DFT results

Within HSE06, Nb on Hf's site next to Sc on Hf's site in monoclinic HfO2 in P21/c (in its lowest form at each charge) (remark: the supercell may bias an open shell's anisotropy; not checked against measurements) is found to have a lowest principal value of the force dipole tensor at defect charge q = +1, Fermi level at the top of the valence band (positive when it dilates the crystal) of -7.6 eV, an intermediate principal double-force moment of the defect (elastic dipole, positive = expansive), charge +1, Fermi level at the top of the valence band of -2.3 eV and a P_max(q = +1, EF = E_VBM), largest eigenvalue of the elastic dipole tensor (positive = expansion) of -2.0 eV.
Within DD-r2SCAN, a complex of a La-for-Hf substitution and an Y-for-Hf substitution in HZO (HfZrO4) in Pc, #7 (an ordered alloy, in its lowest form at each charge) (remark: the pair may not be bound; not checked against measurements) is found to have a lowest principal value of the force dipole tensor at defect charge q = -2, Fermi level at the top of the valence band (positive when it dilates the crystal) of 24.3 eV, an intermediate principal double-force moment of the defect (elastic dipole, positive = expansive), charge -2, Fermi level at the top of the valence band of 36.0 eV and a P_max(q = -2, EF = E_VBM), largest eigenvalue of the elastic dipole tensor (positive = expansion) of 38.9 eV.